crystal	system	method	remark	estimated final outward KE of ejected Si following a recoil of 14.1 eV [eV]	estimated final outward KE of ejected Si following a recoil of 14.93 eV [eV]	estimated final outward KE of ejected Si following a recoil of 16 eV [eV]
(111) face of silicon with one chlorine atom bonded to each outermost atom	recoil ejection of Si from the surface, kick along the outward normal to the Si atom, which has 4 Si-Si bonds to the surface and lies 2.83 Å below the highest atom, 1.15 nm² cell at 0 K	r2SCAN molecular dynamics	not checked against measurements	0.47	1.14	2.18